formula, space group, case, theory, remark, result
gaseous OsF5, -, name: osmium pentafluoride, G0W0@ωB97X-D3(BJ)//ωB97X-D3(BJ), not checked against measurements, "binding energy of the occupied level numbered 1 from the HOMO, degenerate sets counted once 12.1 eV; binding energy of the occupied level numbered 2 from the HOMO, degenerate sets counted once 12.4 eV; binding energy of the occupied level numbered 3 from the HOMO, degenerate sets counted once 14.6 eV; binding energy of the occupied level numbered 4 from the HOMO, degenerate sets counted once 15.2 eV; binding energy of the occupied level numbered 5 from the HOMO, degenerate sets counted once 15.7 eV; binding energy of the occupied level numbered 6 from the HOMO, degenerate sets counted once 15.8 eV"
alpha-Ga2O3, R-3c, "interstitial Mg, charge +2", DFT-HSE06, -, separation between the magnesium atom and each of its 6 nearest oxygen atoms 2.00 Å; force constant k of the Mg–O stretch (6 nearest O atoms) 4.3 eV/Å²; separation between the magnesium atom and each of its 2 nearest gallium atoms 2.37 Å; force constant k of the Mg–Ga stretch (2 nearest Ga atoms) 8.9 eV/Å²
amorphous In-Ga-Zn oxide (In:Ga:Zn = 2:1:1), -, "Zn atom (bonded to 4 O; to 5 O without the defect; 2.30 Å from the defect) at an O vacancy with one H 2.9 Å away (charge -1; as H on metal; the missing O was bonded to 2 In, 1 Ga and 1 Zn; the metals nearest to the vacant site are Ga at 1.6 Å, In at 1.9 Å, Zn at 2.3 Å, In at 2.3 Å and Zn at 3.0 Å)", DFT-r2SCAN, "such values missed their lab check; a learned potential made the glass; it may ionize in a larger cell; metals trap two of the electrons, and in HSE06 such forms are almost never as stable as charge +1", C_Q (e²qQ/h) of ⁶⁷Zn -14.1 MHz; asymmetry ηQ of the quadrupole coupling tensor 0.04
β-Si3N4(0001) slab terminated by 6.0 NH2 and 6.0 NH per square nanometer of surface, -, "C atom (in C5H15N2Si; bonded to 3 H and N; one of 4 alike) of the adsorbed product of the step N-H* + SiMe2(NMe2)2 → N-SiMe(NMe2)2* + CH4, coverage 0.67 × 10¹⁴ cm⁻²", r2SCAN ΔSCF on r2SCAN+rVV10 geometries, not checked against measurements; the product may have lower forms, ΔBE_initial(C 1s) vs. C bonded to 3 H and N in SiMe2(NMe2)2(g) -0.23 eV
gaseous GeH3(tBu), -, name: (tert-butyl)germane, binary-encounter-Bethe (BEB) theory on Hartree-Fock orbitals with an ωB97M-V threshold, this method missed its lab check, peak value of the total electron ionisation cross-section Q_ion 15.1 Å²
bare Au(111) substrate, -, "ordered monolayer of the phosphonic acid C11H23O3P (R-PO(OH)2 → RPO3H* + ½ H2, R = undec-10-enyl), molecular coverage 3.92 nm⁻², 2 per periodic cell", BEEF-vdW on rev-vdW-DF2 geometries, this kind of calculation missed its lab check; such changes were mostly too negative; without the herringbone reconstruction, coating-induced work function change -0.37 eV
Cu substituted at Al sites of the NiAl/bcc Ta (110)/(110) coincidence interface, -, "0.70 nm² of interface per solute atom, supercell with 2:3 surface cells, rotation angle 0°, in-plane strains in Ta of 0.1% and 0.1%", RPBE, "not checked against measurements; an idealized interface, with no sites tried inside the Ta", "ΔE_seg for the lowest-energy segregation site, bulk NiAl substitutional reference (negative = attractive) -0.07 eV"
non-crystalline SiO2 with Si-CH3 groups at 4.1 per nm², -, "one impact of a neutral 35 eV Ar atom, perpendicular impact 0.1 Å from the middle of the biggest gap between the top atoms, trajectory 1.83 Å from O 1.7 Å under the top and 1.53 Å from O 2.5 Å under the top, substrate T = 0 K", r2SCAN molecular dynamics, "not checked against measurements; a longer run might end differently; one trajectory, not a mean; a learned potential made the glass", number of ruptured substrate bonds in the final configuration 0.00